DFT results

| Compound | Symmetry | Theory | Result |
|---|---|---|---|
| glaserite-type V<sub>2</sub>LuK<sub>3</sub>O<sub>8</sub> | - | r2SCAN meta-GGA | mean Bader effective charge Q<sub>B</sub> of K 0.87 e; mean Bader effective charge Q<sub>B</sub> of Lu 2.25 e; mean Bader effective charge Q<sub>B</sub> of V 2.24 e; mean Bader effective charge Q<sub>B</sub> of O -1.17 e |
| V<sub>2</sub>SrF<sub>6</sub> | P-31m, #162 | r2SCAN+U | mean Bader effective charge Q<sub>B</sub> of Sr 1.75 e; mean Bader effective charge Q<sub>B</sub> of V 1.61 e; mean Bader effective charge Q<sub>B</sub> of F -0.83 e |
| C<sub>4</sub>H<sub>6</sub>CuN<sub>6</sub>Na<sub>2</sub>O<sub>4</sub> | P2/c, #13 | r2SCAN+rVV10 | mean Bader effective charge Q<sub>B</sub> of Na 0.90 e; mean Bader effective charge Q<sub>B</sub> of Cu 1.13 e; mean Bader effective charge Q<sub>B</sub> of C 0.83 e; mean Bader effective charge Q<sub>B</sub> of O -1.29 e; mean Bader effective charge Q<sub>B</sub> of N -0.23 e; mean Bader effective charge Q<sub>B</sub> of H 0.05 e |
| Ga<sub>2</sub>In<sub>2</sub>Mg | P4/mbm, #127 | r2SCAN meta-GGA | mean Bader effective charge Q<sub>B</sub> of Mg 1.46 e; mean Bader effective charge Q<sub>B</sub> of In -0.03 e; mean Bader effective charge Q<sub>B</sub> of Ga -0.70 e |
| CuPd<sub>2</sub>Ba<sub>8</sub> | C2/m, #12 | r2SCAN+rVV10 | mean Bader effective charge Q<sub>B</sub> of Ba 0.58 e; mean Bader effective charge Q<sub>B</sub> of Pd -1.58 e; mean Bader effective charge Q<sub>B</sub> of Cu -1.51 e |
| Ir<sub>3</sub>Co<sub>7</sub> | Amm2, #38 | r2SCAN meta-GGA | mean Bader effective charge Q<sub>B</sub> of Co 0.25 e; mean Bader effective charge Q<sub>B</sub> of Ir -0.58 e |
| C22H10O4 | P-1 | r2SCAN+rVV10 | mean Bader effective charge Q<sub>B</sub> of C 0.16 e; mean Bader effective charge Q<sub>B</sub> of H 0.10 e; mean Bader effective charge Q<sub>B</sub> of O -1.17 e |
| LuSBr | Pmmn, #59 | r2SCAN+rVV10 | mean Bader effective charge Q<sub>B</sub> of Lu 2.01 e; mean Bader effective charge Q<sub>B</sub> of S -1.33 e; mean Bader effective charge Q<sub>B</sub> of Br -0.69 e |
| TiTl<sub>2</sub>O<sub>3</sub> | Pnma, #62 | r2SCAN meta-GGA | mean Bader effective charge Q<sub>B</sub> of Tl 0.69 e; mean Bader effective charge Q<sub>B</sub> of Ti 2.26 e; mean Bader effective charge Q<sub>B</sub> of O -1.21 e |
| Ga<sub>2</sub>LaCa | Fm-3m, #225 | r2SCAN meta-GGA | mean Bader effective charge Q<sub>B</sub> of Ca 1.31 e; mean Bader effective charge Q<sub>B</sub> of La 1.23 e; mean Bader effective charge Q<sub>B</sub> of Ga -1.27 e |
| FeCr2Te4 | C2/m | r2SCAN meta-GGA | mean Bader effective charge Q<sub>B</sub> of Fe 0.72 e; mean Bader effective charge Q<sub>B</sub> of Cr 0.99 e; mean Bader effective charge Q<sub>B</sub> of Te -0.67 e |
| Pd<sub>2</sub>LuSi | Pnma, #62 | r2SCAN meta-GGA | mean Bader effective charge Q<sub>B</sub> of Lu 1.73 e; mean Bader effective charge Q<sub>B</sub> of Pd -0.90 e; mean Bader effective charge Q<sub>B</sub> of Si 0.08 e |
| NbHgI<sub>6</sub> | C2/m, #12 | r2SCAN+rVV10 | mean Bader effective charge Q<sub>B</sub> of Hg 0.45 e; mean Bader effective charge Q<sub>B</sub> of Nb 1.68 e; mean Bader effective charge Q<sub>B</sub> of I -0.36 e |
| La4Sn2N | P21/m | r2SCAN meta-GGA | mean Bader effective charge Q<sub>B</sub> of La 1.41 e; mean Bader effective charge Q<sub>B</sub> of Sn -1.97 e; mean Bader effective charge Q<sub>B</sub> of N -1.70 e |
| Ca5Pt2In | I4/mcm | r2SCAN meta-GGA | mean Bader effective charge Q<sub>B</sub> of Ca 1.30 e; mean Bader effective charge Q<sub>B</sub> of Pt -1.97 e; mean Bader effective charge Q<sub>B</sub> of In -2.59 e |
| In<sub>2</sub>CaBa<sub>2</sub>As<sub>4</sub> | C2/m, #12 | r2SCAN+rVV10 | mean Bader effective charge Q<sub>B</sub> of Ba 1.35 e; mean Bader effective charge Q<sub>B</sub> of Ca 1.43 e; mean Bader effective charge Q<sub>B</sub> of In 0.65 e; mean Bader effective charge Q<sub>B</sub> of As -1.36 e |
| YK<sub>2</sub>RbI<sub>6</sub> | R3, #146 | r2SCAN+rVV10 | mean Bader effective charge Q<sub>B</sub> of Rb 0.83 e; mean Bader effective charge Q<sub>B</sub> of K 0.84 e; mean Bader effective charge Q<sub>B</sub> of Y 2.00 e; mean Bader effective charge Q<sub>B</sub> of I -0.75 e |
| CsHgF4 | C2/c | r2SCAN meta-GGA | mean Bader effective charge Q<sub>B</sub> of Cs 0.94 e; mean Bader effective charge Q<sub>B</sub> of Hg 1.60 e; mean Bader effective charge Q<sub>B</sub> of F -0.63 e |
| Ca<sub>2</sub>NaRb<sub>3</sub>F<sub>9</sub> | P-3m1, #164 | r2SCAN meta-GGA | mean Bader effective charge Q<sub>B</sub> of Rb 0.91 e; mean Bader effective charge Q<sub>B</sub> of Na 0.90 e; mean Bader effective charge Q<sub>B</sub> of Ca 1.65 e; mean Bader effective charge Q<sub>B</sub> of F -0.77 e |
| AgTe<sub>2</sub>Se<sub>3</sub> | I4/mmm, #139 | r2SCAN+rVV10 | mean Bader effective charge Q<sub>B</sub> of Ag 0.40 e; mean Bader effective charge Q<sub>B</sub> of Te 0.34 e; mean Bader effective charge Q<sub>B</sub> of Se -0.36 e |
| Pb2EuI6 | R-3m | r2SCAN+rVV10 | mean Bader effective charge Q<sub>B</sub> of Pb 1.00 e; mean Bader effective charge Q<sub>B</sub> of Eu 1.46 e; mean Bader effective charge Q<sub>B</sub> of I -0.58 e |
| Rh<sub>2</sub>VYSb<sub>2</sub> | Pmn2<sub>1</sub>, #31 | r2SCAN meta-GGA | mean Bader effective charge Q<sub>B</sub> of Y 1.67 e; mean Bader effective charge Q<sub>B</sub> of V 1.21 e; mean Bader effective charge Q<sub>B</sub> of Rh -1.15 e; mean Bader effective charge Q<sub>B</sub> of Sb -0.29 e |
| RhNi<sub>2</sub>Cr | P4/mmm, #123 | r2SCAN meta-GGA | mean Bader effective charge Q<sub>B</sub> of Cr 0.91 e; mean Bader effective charge Q<sub>B</sub> of Ni -0.14 e; mean Bader effective charge Q<sub>B</sub> of Rh -0.63 e |
| B2 CdNd | - | r2SCAN meta-GGA | mean Bader effective charge Q<sub>B</sub> of Nd 1.15 e; mean Bader effective charge Q<sub>B</sub> of Cd -1.15 e |
| AlAu<sub>4</sub>Mn<sub>2</sub>Mg | P4/mmm, #123 | r2SCAN meta-GGA | mean Bader effective charge Q<sub>B</sub> of Mg 1.63 e; mean Bader effective charge Q<sub>B</sub> of Mn 0.95 e; mean Bader effective charge Q<sub>B</sub> of Au -1.32 e; mean Bader effective charge Q<sub>B</sub> of Al 1.76 e |
| RhPd4Pt5 | P4/mmm | r2SCAN meta-GGA | mean Bader effective charge Q<sub>B</sub> of Rh 0.26 e; mean Bader effective charge Q<sub>B</sub> of Pd 0.13 e; mean Bader effective charge Q<sub>B</sub> of Pt -0.15 e |
| Al<sub>4</sub>Sr<sub>7</sub>Si<sub>9</sub> | Fmm2, #42 | r2SCAN meta-GGA | mean Bader effective charge Q<sub>B</sub> of Sr 1.35 e; mean Bader effective charge Q<sub>B</sub> of Al 1.32 e; mean Bader effective charge Q<sub>B</sub> of Si -1.64 e |
| Bi12SiO20 | I23 | r2SCAN meta-GGA | mean Bader effective charge Q<sub>B</sub> of Bi 1.89 e; mean Bader effective charge Q<sub>B</sub> of Si 3.29 e; mean Bader effective charge Q<sub>B</sub> of O -1.30 e |
| Au<sub>2</sub>Pd<sub>3</sub>Mg | Cmmm, #65 | r2SCAN meta-GGA | mean Bader effective charge Q<sub>B</sub> of Mg 1.63 e; mean Bader effective charge Q<sub>B</sub> of Pd -0.28 e; mean Bader effective charge Q<sub>B</sub> of Au -0.39 e |
| Zr3Mn | P4/mmm | r2SCAN meta-GGA | mean Bader effective charge Q<sub>B</sub> of Zr 0.27 e; mean Bader effective charge Q<sub>B</sub> of Mn -0.82 e |
| C<sub>15</sub>H<sub>10</sub>Cl<sub>4</sub>N<sub>2</sub>O<sub>5</sub> | P-1, #2 | r2SCAN+rVV10 | mean Bader effective charge Q<sub>B</sub> of C 0.41 e; mean Bader effective charge Q<sub>B</sub> of H 0.36 e; mean Bader effective charge Q<sub>B</sub> of O -1.24 e; mean Bader effective charge Q<sub>B</sub> of N -1.37 e; mean Bader effective charge Q<sub>B</sub> of Cl -0.19 e |
| CoFeLa<sub>2</sub> | R3m, #160 | r2SCAN+rVV10 | mean Bader effective charge Q<sub>B</sub> of La 0.85 e; mean Bader effective charge Q<sub>B</sub> of Fe -0.62 e; mean Bader effective charge Q<sub>B</sub> of Co -1.08 e |